Simulation summary

- tetragonal ordered Hg0.75Cd0.25S in No. 121: HSE06 with spin–orbit coupling thermoelectric power of the undoped crystal parallel to the a axis at 600 K -484 μV K⁻¹, thermoelectric power of the undoped crystal parallel to the a axis at 900 K -301 μV K⁻¹, Seebeck coefficient Sc of the undoped material at 600 K -486 μV K⁻¹, Seebeck coefficient Sc of the undoped material at 900 K -303 μV K⁻¹
- tetragonal Ba3ClInSe4 in No. 140: r2SCAN+rVV10 and r2SCAN frequency of the strongest IR mode 87 cm-1, maximum IR mode intensity 358 km/mol, combined IR intensity of all vibrational modes 1711 km/mol, highest longitudinal-optic (LO) polar mode frequency 263 cm-1
- triclinic FeO6Sn2Zn in No. 1: r2SCAN+U and HSE06 largest longitudinal piezoelectric stress constant 0.79 C m⁻², longitudinal piezoelectric d constant maximised over direction 12.9 pC/N, max. shear d coefficient 22.5 pC/N, absolute value of the hydrostatic piezoelectric modulus dh 3.6 pC/N, largest longitudinal piezoelectric voltage constant 95.7 mV m/N, square of the maximum thickness-mode electromechanical coupling factor 2.6 %
- MgAsS3 in C2/m, at 600 K: r2SCAN+rVV10 cubic-to-harmonic force ratio in percent at classical thermal displacements 24, percentage contribution of four-phonon processes to the scattering of heat-carrying phonons 11, percentage contribution of tunneling to thermal conductivity 8